{"compound": "MgMnV₅O₁₂", "space_group": "P1, no. 1", "method": "r2SCAN+U", "C44 [GPa]": 29.3, "C55 [GPa]": 50.5, "C66 [GPa]": 52.0, "C14 [GPa]": 6.2, "C15 [GPa]": 14.0, "C16 [GPa]": 9.1}
{"compound": "CsFeBP2O8(OH)", "space_group": "P21/c", "method": "r2SCAN+U", "C11 [GPa]": 92.9, "C12 [GPa]": 24.5, "C13 [GPa]": 41.7, "C22 [GPa]": 63.4, "C23 [GPa]": 35.6, "C33 [GPa]": 130}
{"compound": "Ca₃Ru₂Zn₉", "space_group": "Immm, no. 71", "method": "r²SCAN", "C44 [GPa]": 16.9, "C55 [GPa]": 40.2, "C66 [GPa]": 49.3}
{"compound": "C₁₆H₂₀Cl₂NiO₁₀", "space_group": "P1̄, no. 2", "method": "r2SCAN+rVV10", "C45 [GPa]": 2.1, "C46 [GPa]": 0.3, "C56 [GPa]": -3.6}